{"formula": "Si0.5Ge0.5(100)-(2×1), with one H on each dimer atom", "case": "etch step (*Si)GeH3 + *Si-H → *Si + *Si + GeH4(g) (GeH4 leaving, with a neighbour's H; once the site has reacted with 2 H2), at the Ge that starts bonded to H at 1.53, H at 1.53, H at 1.54 and Si at 2.39 Å, whose 2.39 Å bond breaks, 1.22 nm² cell", "xc": "transition-state theory on HSE06-D3(BJ)//r²SCAN+rVV10", "remark": "r2SCAN+rVV10 missed its lab check on barriers; one random arrangement of the alloy", "log10 of the barrier-crossing rate constant in s⁻¹ at 25 °C": -20.6, "log10 of the barrier-crossing rate constant in s⁻¹ at 250 °C": -5.8, "log10 of the barrier-crossing rate constant in s⁻¹ at 600 °C": 2.2}
{"formula": "single-silanol-terminated (101) surface of α-cristobalite SiO2 with a hydroxyl density of 4.9 nm⁻²", "case": "etch step (*CH2)(*O)2SiF + HF(g) + H2O(g) → (*CH2)(*O)SiF2 + *OH + H2O(g) (HF breaking the Si-O back bond, with H2O as the proton's relay; CH2 in place of one of the site's O neighbours), computational cell spanning 1.63 nm² in the surface plane", "xc": "transition-state theory on HSE06-D3(BJ)//r²SCAN+rVV10 with a CCSD(T) cluster correction", "remark": "r2SCAN+rVV10 missed its lab check on barriers; the products lie above the transition state", "log10 of the rate constant in s⁻¹ for reaction from the adsorbed state at 25 °C": -15.9, "log10 of the rate constant in s⁻¹ for reaction from the adsorbed state at 250 °C": -4.5, "log10 of the rate constant in s⁻¹ for reaction from the adsorbed state at 600 °C": 1.6}
{"formula": "2×1-reconstructed clean Si(001)", "case": "reaction SbH3(g) → SbH2* + H* (dissociative adsorption) at the two atoms of one dimer (bare Si and bare Si), cell cross-section 2.36 nm² parallel to the surface", "xc": "transition-state theory on rev-vdW-DF2//r²SCAN+rVV10", "remark": "r2SCAN+rVV10 missed its lab check on barriers; a lower path may exist", "log10 of the rate constant in s⁻¹ from the adsorbed state at 800 °C": 10.5, "log10 of the rate constant in s⁻¹ from the adsorbed state at 1000 °C": 10.8}
{"formula": "AlN(10-10) with adsorbed NH2 (one per top Al) and H (one per top N)", "case": "reaction N-AlMeCl* + NH3 → N-AlCl(NH2)* + CH4 (co-reactant's ligand exchange; following N-H* + AlMe2Cl → N-AlMeCl* + CH4; the grafted Al is bonded to one N and one NH2 of the surface), cell cross-section 0.93 nm² parallel to the surface", "xc": "transition-state theory on rev-vdW-DF2//r²SCAN+rVV10", "remark": "r2SCAN+rVV10 missed its lab check on barriers", "log10 of the rate constant in s⁻¹ from the adsorbed state at 300 °C": 0.7, "log10 of the rate constant in s⁻¹ from the adsorbed state at 400 °C": 2.6}
{"formula": "CaF2 (111)", "case": "ligand transfer F* + BCl3 → Cl* + BFCl2, which hands Cl to a top Ca atom (originally bonded to 7 F), simulation cell with a 1.52 nm² cross-section parallel to the surface", "xc": "transition-state theory on ωB97M-V//r²SCAN+rVV10", "remark": "r2SCAN+rVV10 missed its lab check on barriers; a lower path may exist; the products lie above the transition state; the saddle may be that of another motion", "log10 of the rate constant (s⁻¹) from the adsorbed state at 150 °C": 8.6, "log10 of the rate constant (s⁻¹) from the adsorbed state at 250 °C": 9.3, "log10 of the rate constant (s⁻¹) from the adsorbed state at 350 °C": 9.8}
{"formula": "otherwise H-covered Si(001)-2×1, with one Sb atom in the nearest like top site that isn't bonded to the site", "case": "reaction SiH2Cl2(g) → SiH2Cl* + Cl* (dissociative adsorption) at the two atoms of one dimer (bare Si and bare Si), no H on Sb, 2.36 nm² cell", "xc": "transition-state theory on rev-vdW-DF2//r²SCAN+rVV10", "remark": "r2SCAN+rVV10 missed its lab check on barriers", "log10 of the rate constant in s⁻¹ from the adsorbed state at 800 °C": 11.5, "log10 of the rate constant in s⁻¹ from the adsorbed state at 1000 °C": 11.5}
{"formula": "Cl-covered Si(001)-2×1, with one C atom just under the site", "case": "reaction SiCl2(g) + Cl* → SiCl3* (insertion in a surface bond) at a surface Si atom, 2.36 nm² cell", "xc": "transition-state theory on HSE06-D3(BJ)//r²SCAN+rVV10", "remark": "not checked against measurements", "log10 of the rate constant in s⁻¹ from the adsorbed state at 800 °C": 10.2, "log10 of the rate constant in s⁻¹ from the adsorbed state at 1000 °C": 10.4}
{"formula": "germanium (100)-(2×1) surface, dimer dangling bonds each saturated by one H", "case": "reaction Ge-H* + BCl3 → Ge-BCl2* + HCl (ligand exchange on a hydrogen-ended surface), cell cross-section 1.28 nm² parallel to the surface", "xc": "transition-state theory on ωB97M-V//r²SCAN+rVV10 with a CCSD(T) cluster correction", "remark": "not checked against measurements", "log10 of the rate constant in s⁻¹ from the adsorbed state at 300 °C": 0.5, "log10 of the rate constant in s⁻¹ from the adsorbed state at 400 °C": 2.4}
{"formula": "clean Si0.75Ge0.25(001)-2×1, strained to the lattice of Si (−1.0%)", "case": "reaction SiH4(g) → SiH3* + H* (dissociative adsorption; SiH3 goes to the Ge atom and H to the Si atom) at the two atoms of one dimer (bare Si and bare Ge), 2.36 nm² cell", "xc": "transition-state theory on r²SCAN+rVV10", "remark": "this method missed its lab check on barriers; one random arrangement of the alloy", "log10 of the rate constant in s⁻¹ from the adsorbed state at 800 °C": 10.6, "log10 of the rate constant in s⁻¹ from the adsorbed state at 1000 °C": 10.9}
{"formula": "hydroxylated wz-ZnO(0001) with 5.6 bridging OH per nm²", "case": "reaction O-H* + Sn(OMe)4 → O-Sn(OMe)3* + MeOH (first ligand exchange), cell cross-section 1.08 nm² parallel to the surface", "xc": "transition-state theory on HSE06-D3(BJ)//r²SCAN+rVV10", "remark": "r2SCAN+rVV10 missed its lab check on barriers; other bonds change too; the polar slab has an unscreened field; the products lie above the transition state", "log10 of the rate constant in s⁻¹ from the adsorbed state at 100 °C": 6.2, "log10 of the rate constant in s⁻¹ from the adsorbed state at 200 °C": 7.8, "log10 of the rate constant in s⁻¹ from the adsorbed state at 300 °C": 8.8, "log10 of the rate constant in s⁻¹ from the adsorbed state at 400 °C": 9.6}
{"formula": "clean InP(001)-2×4 with mixed dimers", "case": "reaction AsH2C(CH3)3(g) → AsHC(CH3)3* + H* (dissociative adsorption; AsHC(CH3)3 goes to the In atom and H to the P atom) at the two atoms of one dimer (bare In and bare P), 2.77 nm² cell", "xc": "transition-state theory on rev-vdW-DF2//r²SCAN+rVV10", "remark": "r2SCAN+rVV10 missed its lab check on barriers", "log10 of the rate constant in s⁻¹ from the adsorbed state at 400 °C": 6.0, "log10 of the rate constant in s⁻¹ from the adsorbed state at 550 °C": 7.2, "log10 of the rate constant in s⁻¹ from the adsorbed state at 700 °C": 8.1}
{"formula": "clean Si(001)-2×1, with its top layer of Ge", "case": "reaction C (second layer) + Ge (top layer) → C (top layer) + Ge (second layer) (direct exchange between the top two layers; the two bonded atoms swap places directly, with no adatom or vacancy to help), 2.36 nm² cell", "xc": "transition-state theory on HSE06-D3(BJ)//r²SCAN+rVV10", "remark": "not checked against measurements", "log10(k/s⁻¹) at 400 °C": -5.5, "log10(k/s⁻¹) at 600 °C": -1.0, "log10(k/s⁻¹) at 800 °C": 1.7, "log10(k/s⁻¹) at 1000 °C": 3.6}
{"formula": "α-Al2O3(0001), hydroxylated, 15.3 bridging OH groups/nm²", "case": "reaction O-H* + Hf(NEtMe)4 → O-Hf(NEtMe)3* + HNEtMe (first ligand exchange), cell cross-section 1.37 nm² parallel to the surface", "xc": "transition-state theory on r²SCAN+rVV10", "remark": "this method missed its lab check on barriers", "log10 of the rate constant in s⁻¹ from the adsorbed state at 100 °C": 6.9, "log10 of the rate constant in s⁻¹ from the adsorbed state at 200 °C": 8.2, "log10 of the rate constant in s⁻¹ from the adsorbed state at 300 °C": 8.9, "log10 of the rate constant in s⁻¹ from the adsorbed state at 400 °C": 9.5}
{"formula": "hydroxylated anatase TiO2(001), with 4.7 terminal OH per nm²", "case": "reaction O-Ti(NMe2)3* + H2O → O-Ti(NMe2)2(OH)* + HNMe2 (co-reactant's ligand exchange; following O-H* + Ti(NMe2)4 → O-Ti(NMe2)3* + HNMe2; the grafted Ti is bonded to one O of the surface), 1.28 nm² cell", "xc": "transition-state theory on rev-vdW-DF2//r²SCAN+rVV10", "remark": "r2SCAN+rVV10 missed its lab check on barriers; a barrierless path may exist; a higher saddle may lie on the way; a lower path may exist", "log10 of the rate constant in s⁻¹ from the adsorbed state at 300 °C": 6.2, "log10 of the rate constant in s⁻¹ from the adsorbed state at 400 °C": 7.1}
{"formula": "TiN(111), with a full layer of NH in the places of the next N", "case": "reaction N-H* + Hf(NMe2)4 → N-Hf(NMe2)3* + HNMe2 (first ligand exchange), 0.93 nm² cell", "xc": "transition-state theory on rev-vdW-DF2//r²SCAN+rVV10", "remark": "r2SCAN+rVV10 missed its lab check on barriers; crowded by its periodic images", "log10 of the rate constant in s⁻¹ from the adsorbed state at 100 °C": 3.6, "log10 of the rate constant in s⁻¹ from the adsorbed state at 200 °C": 5.6, "log10 of the rate constant in s⁻¹ from the adsorbed state at 300 °C": 6.8, "log10 of the rate constant in s⁻¹ from the adsorbed state at 400 °C": 7.7}
{"formula": "2×1-reconstructed clean Si(001)", "case": "reaction Al (second layer) + Si (top layer) → Al (top layer) + Si (second layer) (direct exchange between the top two layers; the two bonded atoms swap places directly, with no adatom or vacancy to help), cell cross-section 2.36 nm² parallel to the surface", "xc": "transition-state theory on HSE06-D3(BJ)//r²SCAN+rVV10", "remark": "not checked against measurements; its electronic state is in doubt", "log10(k/s⁻¹) at 400 °C": 1.4, "log10(k/s⁻¹) at 600 °C": 4.3, "log10(k/s⁻¹) at 800 °C": 6.0, "log10(k/s⁻¹) at 1000 °C": 7.2}
{"formula": "β-Si3N4(0001) with 6.0 NH2 and 6.0 NH per nm²", "case": "reaction N-H* + GaMe3 → N-GaMe2* + CH4 (first ligand exchange), 1.50 nm² cell", "xc": "transition-state theory on ωB97M-V//r²SCAN+rVV10", "remark": "r2SCAN+rVV10 missed its lab check on barriers", "log10 of the rate constant in s⁻¹ from the adsorbed state at 300 °C": -0.1, "log10 of the rate constant in s⁻¹ from the adsorbed state at 400 °C": 1.8}
{"formula": "bare GaSb(110) surface", "case": "reaction Si (adatom) + Ga (top layer) → Si (top layer) + Ga (adatom) (an adatom's exchange into the top layer), cell cross-section 1.58 nm² parallel to the surface", "xc": "transition-state theory on rev-vdW-DF2//r²SCAN+rVV10", "remark": "not checked against measurements", "log10[k(400 °C)/s⁻¹], starting from an intermediate": 7.7, "log10[k(550 °C)/s⁻¹], starting from an intermediate": 8.6, "log10[k(700 °C)/s⁻¹], starting from an intermediate": 9.2}
{"formula": "Ti(0001) with 0.8 Cl per nm² on its terrace", "case": "etch step *TiCl + *Cl → TiCl2(g) (the Ti is an adatom, and takes Cl from the terrace), 1.19 nm² cell", "xc": "transition-state theory on r²SCAN+rVV10", "remark": "not checked against measurements; r2SCAN+rVV10's magnetism here may be an artefact; the products lie above the transition state; the saddle may be that of another motion", "log10(k/s⁻¹) for barrier crossing at 25 °C": 8.9, "log10(k/s⁻¹) for barrier crossing at 250 °C": 10.5, "log10(k/s⁻¹) for barrier crossing at 600 °C": 11.4}
{"formula": "W(110) with a terrace F coverage of 8.0 nm⁻²", "case": "etch step *WF4 + *F → WF5(g) (the W is an adatom, and takes F from the terrace), simulation cell with a 1.13 nm² cross-section parallel to the surface", "xc": "transition-state theory on r²SCAN+rVV10", "remark": "not checked against measurements; a higher saddle may lie on the way; the products lie above the transition state", "log10(k/s⁻¹) for barrier crossing at 25 °C": -2.7, "log10(k/s⁻¹) for barrier crossing at 250 °C": 3.9, "log10(k/s⁻¹) for barrier crossing at 600 °C": 7.3}